Simulation summary

r2SCAN on r2SCAN+rVV10 geometries run on isolated slab with 2 metal-atom layers built from bulk ferroelectric Pca21 ZrO2 in the (010) orientation, polar axis: c, adsorbates: none (remark: not checked against measurements; it may have no barrier to the lower form; only metastable) finished: surface energy (mean of both faces) = 1.71 J/m², energy relative to the bulk monoclinic (P21/c) phase = 1481.0 meV per cation
one-shot HSE06 on r2SCAN+rVV10 orbitals and geometries run on a free-standing (001) film of 6 cation layers cut from antipolar orthorhombic (Pbca) HfO2, indexed on a 10.0 × 5.2 × 5.0 Å cell, at -3% biaxial strain, bare (remark: not checked against measurements; it may have no barrier to the lower form; only metastable) finished: surface energy (mean of both faces, relative to the equally strained crystal) = 1.83 J/m², energy relative to the bulk monoclinic (P21/c) phase without strain = 627.1 meV per cation
HSE06 on r2SCAN+rVV10 geometries run on antipolar o-Hf0.5Zr0.5O2 (100) film (Pbca, freestanding, 6 cation layers thick), indexed with a = 10.0 Å, b = 5.2 Å, c = 5.1 Å, alternating Hf/Zr layers, coverage of 1 HF per 27 Å² surface cell on each side (remark: not checked against measurements) finished: surface energy (mean of both faces, relative to the crystal and free HF at 0 K) = 0.50 J/m², energy relative to the bulk monoclinic (P21/c) phase and free HF at 0 K = 193.4 meV per cation, energy of the crystal that it was cut from relative to the bulk monoclinic (P21/c) phase = 55.4 meV per cation